The (001) surface of NbWMo2C2 (P21) (18.2 Å film) was studied in r2SCAN meta-GGA, where its average nearest-neighbor distance ⟨d$_{NN}$⟩ equals 2.094 Å, its extent of the slab's atomic coordinates along the surface normal equals 16.78 Å and its shortest nearest-neighbor distance equals 2.009 Å.
The (10$\bar{1}$0) surface plane of Rh1 Ru2 (P$\bar{3}$m1) (9.3 Å slab) was studied in r2SCAN meta-GGA, where its average nearest-neighbor distance ⟨d$_{NN}$⟩ equals 2.600 Å, its extent of the slab's atomic coordinates along the surface normal equals 7.548 Å and its shortest nearest-neighbor distance equals 2.556 Å.
The (11$\bar{2}$0) surface plane of Br1 Eu2 P1 (R$\bar{3}$m) (4.2 Å slab) was studied in GGA-PBEsol, where its average nearest-neighbor distance ⟨d$_{NN}$⟩ equals 2.796 Å, its extent of the slab's atomic coordinates along the surface normal equals 2.418 Å and its shortest nearest-neighbor distance equals 2.742 Å.
The (111) surface plane of At6 Cs2 Po1 (Fm$\bar{3}$m) (6.9 Å slab) was studied in HSE06 hybrid DFT, where its average nearest-neighbor distance ⟨d$_{NN}$⟩ equals 3.311 Å, its extent of the slab's atomic coordinates along the surface normal equals 3.596 Å and its shortest nearest-neighbor distance equals 3.099 Å.
The (100) surface plane of Au1 Ba1 Ga2 Mg1 (Imm2) (8.9 Å slab) was studied in r2SCAN meta-GGA, where its average nearest-neighbor distance ⟨d$_{NN}$⟩ equals 2.807 Å, its extent of the slab's atomic coordinates along the surface normal equals 6.839 Å and its shortest nearest-neighbor distance equals 2.627 Å.
The (100) surface plane of Al9 Ta1 Ti2 (C2/m) (13.7 Å slab) was studied in r2SCAN meta-GGA, where its average nearest-neighbor distance ⟨d$_{NN}$⟩ equals 2.683 Å, its extent of the slab's atomic coordinates along the surface normal equals 11.77 Å and its shortest nearest-neighbor distance equals 2.633 Å.
Within r2SCAN meta-GGA, the (010) surface plane of Ag2 Al2 Cu1 (Imm2) (5.6 Å slab) is found to have an average nearest-neighbor distance ⟨d$_{NN}$⟩ of 2.604 Å, an extent of the slab's atomic coordinates along the surface normal of 3.997 Å and a shortest nearest-neighbor distance of 2.514 Å.
The (001) surface plane of La2 O6 Sn1 Sr1 (P2$_1$/c) (12.0 Å slab) was studied in HSE06 hybrid DFT, where its average nearest-neighbor distance ⟨d$_{NN}$⟩ equals 2.162 Å, its extent of the slab's atomic coordinates along the surface normal equals 10.62 Å and its shortest nearest-neighbor distance equals 1.985 Å.
Within GGA-PBEsol, a (110) slab of Mo1 Pd1 V2 (thickness ~11 Å, Pt replacing the outermost Pd atoms) is found to have an average nearest-neighbor distance ⟨d$_{NN}$⟩ of 2.533 Å, a separation of the outermost nuclei along the surface normal of 8.575 Å and a substituent–host NN distance in the slab of 2.537 Å.
Within r2SCAN meta-GGA, the (110) surface plane of Ba8 Ga2 Zn1 (C2/m) (11.0 Å slab) is found to have an average nearest-neighbor distance ⟨d$_{NN}$⟩ of 3.352 Å, an extent of the slab's atomic coordinates along the surface normal of 10.76 Å and a shortest nearest-neighbor distance of 3.193 Å.
Within GGA-PBEsol, a (001) slab of Mg1 Zr1 (slab thickness ca. 10 Å, Miller indices {100} in the underlying cubic lattice, Cd substitution at the outermost Mg positions) is found to have an average nearest-neighbor distance ⟨d$_{NN}$⟩ of 3.054 Å, a separation of the outermost nuclei along the surface normal of 6.691 Å and a substituent–host NN distance in the slab of 3.080 Å.
The (010) surface plane of Ba3 Ga2 Ge2 (Immm) (12.4 Å slab) was studied in r2SCAN meta-GGA, where its average nearest-neighbor distance ⟨d$_{NN}$⟩ equals 2.925 Å, its extent of the slab's atomic coordinates along the surface normal equals 10.27 Å and its shortest nearest-neighbor distance equals 2.465 Å.
Within r2SCAN meta-GGA, the (010) surface of Nb2TiC3 (C2/m) (14.0 Å film) is found to have an average nearest-neighbor distance ⟨d$_{NN}$⟩ of 2.151 Å, an extent of the slab's atomic coordinates along the surface normal of 12.49 Å and a shortest nearest-neighbor distance of 2.034 Å.
A 2D sheet of zirconium ditelluride (P6$_3$mc) (thickness of 2 layers) was studied in r2SCAN+D3(BJ), where its average nearest-neighbor distance ⟨d$_{NN}$⟩ equals 2.906 Å, its separation of the outermost nuclei along the surface normal equals 10.43 Å and its average spacing between neighboring layers equals 6.889 Å.
The (010) surface plane of Ga2 Pd1 Y1 (Cmcm) (5.0 Å slab) was studied in r2SCAN meta-GGA, where its average nearest-neighbor distance ⟨d$_{NN}$⟩ equals 2.707 Å, its extent of the slab's atomic coordinates along the surface normal equals 3.268 Å and its shortest nearest-neighbor distance equals 2.615 Å.
Within GGA-PBEsol, a (110) slab of Fe2 Rh1 Zr3 (slab thickness ca. 9 Å, Miller indices {110} in the underlying cubic lattice, Co substitution at the outermost Fe positions) is found to have an average nearest-neighbor distance ⟨d$_{NN}$⟩ of 2.609 Å, a separation of the outermost nuclei along the surface normal of 6.901 Å and a substituent–host NN distance in the slab of 2.466 Å.
Within GGA-PBEsol, the (100) surface plane of Mn1 Si1 Sm1 (P4/nmm) (3.9 Å slab) is found to have an average nearest-neighbor distance ⟨d$_{NN}$⟩ of 2.556 Å, an extent of the slab's atomic coordinates along the surface normal of 2.384 Å and a shortest nearest-neighbor distance of 2.362 Å.
The (001) surface plane of Ba1 Ga1 Pt1 (P2$_1$3) (10.2 Å slab) was studied in r2SCAN meta-GGA, where its average nearest-neighbor distance ⟨d$_{NN}$⟩ equals 2.652 Å, its extent of the slab's atomic coordinates along the surface normal equals 8.557 Å and its shortest nearest-neighbor distance equals 2.390 Å.
The (001) surface plane of S1 Sb1 Sc2 (Pnma) (19.6 Å slab) was studied in r2SCAN meta-GGA, where its average nearest-neighbor distance ⟨d$_{NN}$⟩ equals 2.602 Å, its extent of the slab's atomic coordinates along the surface normal equals 18.82 Å and its shortest nearest-neighbor distance equals 2.370 Å.
The (11$\bar{2}$0) surface plane of Ga5 Sr1 (P6/mmm) (9.1 Å slab) was studied in r2SCAN meta-GGA, where its average nearest-neighbor distance ⟨d$_{NN}$⟩ equals 2.757 Å, its extent of the slab's atomic coordinates along the surface normal equals 6.716 Å and its shortest nearest-neighbor distance equals 2.556 Å.
Within HSE06+D3, a 2D sheet of boron monoselenide (R3m) (thickness of 2 layers) is found to have an average nearest-neighbor distance ⟨d$_{NN}$⟩ of 1.894 Å, a separation of the outermost nuclei along the surface normal of 10.90 Å and an average spacing between neighboring layers of 7.339 Å.
The (0001) surface of IrCu2 (P-3m1) (18.8 Å film) was studied in r2SCAN meta-GGA, where its average nearest-neighbor distance ⟨d$_{NN}$⟩ equals 2.573 Å, its extent of the slab's atomic coordinates along the surface normal equals 16.89 Å and its shortest nearest-neighbor distance equals 2.505 Å.
The (11$\bar{2}$0) surface plane of Dy1 Se2 Tl1 (R$\bar{3}$m) (4.1 Å slab) was studied in GGA-PBEsol, where its average nearest-neighbor distance ⟨d$_{NN}$⟩ equals 2.796 Å, its extent of the slab's atomic coordinates along the surface normal equals 2.090 Å and its shortest nearest-neighbor distance equals 2.703 Å.
A (100) slab of Hf1 S8 Sn2 Zr1 (thickness ~12 Å, Te replacing the outermost S atoms) was studied in GGA-PBEsol, where its average nearest-neighbor distance ⟨d$_{NN}$⟩ equals 2.481 Å, its separation of the outermost nuclei along the surface normal equals 12.45 Å and its substituent–host NN distance in the slab equals 2.693 Å.
Within GGA-PBEsol, a (100) slab of In5 Ti2 (thickness ~10 Å, Cd replacing the outermost In atoms) is found to have an average nearest-neighbor distance ⟨d$_{NN}$⟩ of 2.889 Å, a separation of the outermost nuclei along the surface normal of 9.195 Å and a substituent–host NN distance in the slab of 2.836 Å.
The (001) surface plane of Pt2 Ta1 (I4/mmm) (16.8 Å slab) was studied in r2SCAN meta-GGA, where its average nearest-neighbor distance ⟨d$_{NN}$⟩ equals 2.734 Å, its extent of the slab's atomic coordinates along the surface normal equals 15.29 Å and its shortest nearest-neighbor distance equals 2.714 Å.
Within r2SCAN meta-GGA, the (10$\bar{1}$0) surface plane of Ca2 In6 Mg1 (P$\bar{3}$m1) (11.1 Å slab) is found to have an average nearest-neighbor distance ⟨d$_{NN}$⟩ of 3.045 Å, an extent of the slab's atomic coordinates along the surface normal of 9.674 Å and a shortest nearest-neighbor distance of 2.933 Å.
Within r2SCAN meta-GGA, the (11$\bar{2}$0) surface plane of Al4 Cu1 Ni2 (R3m) (6.9 Å slab) is found to have an average nearest-neighbor distance ⟨d$_{NN}$⟩ of 2.391 Å, an extent of the slab's atomic coordinates along the surface normal of 5.691 Å and a shortest nearest-neighbor distance of 2.309 Å.
Within GGA-PBEsol, the (100) surface plane of gadolinium ditelluride (P4/nmm) (8.8 Å slab) is found to have an average nearest-neighbor distance ⟨d$_{NN}$⟩ of 3.054 Å, an extent of the slab's atomic coordinates along the surface normal of 6.936 Å and a shortest nearest-neighbor distance of 3.012 Å.
Within GGA-PBEsol, the (010) surface of GdTaO4 (P2/c) (5.5 Å film) is found to have an average nearest-neighbor distance ⟨d$_{NN}$⟩ of 1.944 Å, an extent of the slab's atomic coordinates along the surface normal of 4.535 Å and a shortest nearest-neighbor distance of 1.831 Å.
Within GGA-PBEsol, the (100) surface plane of zirconium titanate (P$\bar{4}$2$_1$m) (7.1 Å slab) is found to have an average nearest-neighbor distance ⟨d$_{NN}$⟩ of 1.910 Å, an extent of the slab's atomic coordinates along the surface normal of 6.718 Å and a shortest nearest-neighbor distance of 1.812 Å.
Within GGA-PBEsol, the (100) surface plane of C1 Fe2 Si1 U1 (Cmcm) (5.5 Å slab) (remark: doubtful) is found to have an average nearest-neighbor distance ⟨d$_{NN}$⟩ of 2.006 Å, an extent of the slab's atomic coordinates along the surface normal of 3.830 Å and a shortest nearest-neighbor distance of 1.729 Å.